Calculated properties

## Co(tmeda)Cl2 adsorbed on Si-terminated CoSi2(111) precovered with 5.4 CH3 per nm², 1.49 nm² cell, tmeda: tetramethylethylenediamine
optB88-vdW//rev-vdW-DF2 results
remark: the same calculation in rev-vdW-DF2 missed its lab check on clean surfaces; the surface itself rearranges; an adsorbed state may be short-lived; the clean surface was searched harder than the layer
change in adsorption energy from the clean surface (positive if weaker): 0.09 eV

## the reaction SiF2CH3* → CH3* + SiF2* on Si-terminated ZrSi2(021) (axes c < a < b)
r2SCAN+rVV10//rev-vdW-DF2 results
remark: the same calculation in rev-vdW-DF2 missed its lab check
activation barrier from the adsorbed reactant: 1.74 eV

## bare W(110) surface, N atom (in C2H5N; bonded to 2 C, and to 2 W of the surface) of the adsorbed product of the step NMe2* → MeN=CH2* + H* (earlier: NMe2 is adsorbed alone), adsorbed at a surface density of 0.88 × 10¹⁴ per cm²
r2SCAN ΔSCF on r2SCAN+rVV10 geometries results
remark: its lab check passed, but had no case like this; the product may have lower forms
core-level N 1s binding energy (from the Fermi level, calibrated to one measured line): 398.58 eV

## monoclinic zirconium oxide, Ta_Zr–Y_Zr, charge +1, spin 1/2, about C1 symmetry, nucleus: O with 2 Zr at 2.17 to 2.19 Å and 1 Y at 2.36 Å, with the most spin
HSE06 hybrid DFT results
principal ¹⁷O hyperfine value (smallest in size): 78.3 MHz
principal ¹⁷O hyperfine value (middle in size): 79.0 MHz
principal ¹⁷O hyperfine value (largest in size): -287 MHz
core-polarization part of the isotropic ¹⁷O hyperfine coupling: 103 MHz

## gas-phase dissociative electron attachment e⁻ + Mn(allyl)2 → Mn(allyl) + allyl⁻
CCSD(T)//ωB97X-D3(BJ) results
remark: not checked against measurements; some of this molecule's thresholds have a large triples correction; a ground state's spin is unsure
thermochemical threshold energy at 0 K: 1.73 eV

## hexagonal molybdenum monophosphide (space group P6̄m2, #187), Au diffusion by exchange with a vacancy, replacing molybdenum, with a molybdenum-site vacancy as its partner
RPBE on r2SCAN geometries results
remark: not checked against measurements; a structure wasn't relaxed in its final electronic state; a saddle isn't fully relaxed; activation energies built on it missed their lab check
migration barrier (within the (001) plane): 3.74 eV
upper bound on the migration barrier (in all three dimensions): 5.19 eV
top of the highest hop in which the guest moves (above the lowest guest-vacancy pair): 0.24 eV

## perovskite-type BaTiO₃/BaZrO₃ superlattice with (001) interfaces, 2 and 2 cation planes in turn, stress-free, space group Pnc2, pseudocubic axes a ≤ b
DFT-LDA results
remark: not checked against measurements; the cell is polar, so this may be a frozen ferroelectric's response
ionic polarization from formal charges: 16.2 μC/cm²

## the reaction Cu(P(CH3)3)(Cp)* → Cu(cyclo[CCHCHCHCH])(P(CH3)3)* + H* on Al/Cu-terminated η2-CuAl(001) (axes b < c < a)
rev-vdW-DF2 results
remark: this method missed its lab check
activation barrier from the adsorbed reactant: 1.10 eV
energy of the transition state relative to the gas-phase reactant: -0.82 eV

## amorphous SiO2 with 4.1 OH per nm², etch step (*O)2SiF2 + HF(g) + NH3(g) → (*O)SiF3 + *OH + NH3(g) (HF breaking the Si-O back bond, with NH3 as the proton's relay; once the site has reacted with 1 HF), at a site where one Si atom starts bonded to F at 1.57, F at 1.58, O at 1.59, O at 1.61 Å, 1.45 nm² cell
ωB97M-V//r2SCAN+rVV10 with a CCSD(T) cluster correction results
remark: not checked against measurements; a proton is already shared or passed in the adsorbed state; one patch of a glass that a learned potential made; one site of one small amorphous model; the surface is metastable, as it has a lower form
co-adsorption energy of both molecules before reaction (negative if bound): -1.56 eV

## interstitial H in amorphous In-Si-Zn oxide (In:Si:Zn = 3:1:2)
HSE06 (relaxed in HSE06) results
remark: a learned potential made the glass; not checked against measurements
standard deviation over sites of the lowest single-hop barrier (charge +1, the proton moves to another O): 0.24 eV

## reaction Hf(Cp)* → Hf* + (Cp)* on Si-terminated HfSi(210) (axes b < c < a)
rev-vdW-DF2 results
remark: this method missed its lab check; a much lower path may exist
activation barrier from the adsorbed reactant: 2.06 eV

## amorphous In-Ga-Zn oxide (In:Ga:Zn = 4:1:1), O atom (bonded to 1 In and 2 Ga; to 1 In and 3 Ga without the defect; 3.85 Å from the defect) at interstitial H (charge -1; as a hydroxyl; nearest metals In at 2.6 Å, In at 2.6 Å, In at 2.7 Å, Ga at 3.1 Å and In at 3.1 Å)
r2SCAN meta-GGA results
remark: such values missed their lab check; a learned potential made the glass; metals trap two of the electrons, and in HSE06 such forms are almost never as stable as charge +1; includes a lasting rearrangement of the glass
quadrupole coupling C_Q of ¹⁷O: 5.19 MHz
field-gradient asymmetry η: 0.85

## α-Al2O3 (space group R-3c), Hf on Al's site next to a vacancy of Al, in its lowest form at each charge
DD-r2SCAN results
remark: not checked against measurements
transition level above valence band (0/-1): 2.64 eV
pressure coefficient of the transition level's height above the valence band (0/-1): 2 meV/GPa
pressure coefficient of the transition level's depth below the conduction band (0/-1): 49 meV/GPa

## cubic boron nitride, Alᵢ center, q = +1, defect density 1×10²⁰ cm⁻³, RTA at 300 K, without phonon-carrier scattering
HSE06 (partly with r2SCAN force constants) + T-matrix and Boltzmann transport results
remark: the same calculation in r2SCAN missed its lab check on dopants that give free carriers; the defect's scattering is probably a little low; from a small supercell, whose images affect the defect strongly
phonon frequency (below which 50% of the heat is carried): 8.0 THz
phonon mean free path (below which 50% of the heat is carried): 82 nm

## Ni-site Co in the Σ5 (210)/[001] symmetric tilt GB of NiAl with the CsCl structure, number of solute atoms per unit GB area = 2.73 nm⁻²
LDA + Landauer transport results
remark: the same calculation in r2SCAN missed its lab check on pure metals' clean boundaries; the solute hardly binds there; the solute's site lies off the boundary plane; what a magnetic solute adds depends strongly on the functional; the functionals differ on the solute's moment; may not be converged; its magnetic state is unsure
specific resistance added to the clean boundary's: 0.125 fΩ m²
specific resistance: 0.898 fΩ m²
mean electron reflection probability: 47.9 %
Landauer conductance per area: 0.5336 ×10¹⁵ S/m²

## amorphous Ga2O3, Ga atom (bonded to 5 O; 3.42 Å from the defect) at interstitial H (charge -1; as H on metal; nearest metals Ga at 1.7 Å, Ga at 1.8 Å, Ga at 2.6 Å, Ga at 2.9 Å and Ga at 3.2 Å)
r2SCAN meta-GGA results
remark: such values missed their lab check; a learned potential made the glass; usually not the lowest form at this charge
quadrupole coupling C_Q of ⁷¹Ga: 18.0 MHz
field-gradient asymmetry η: 0.86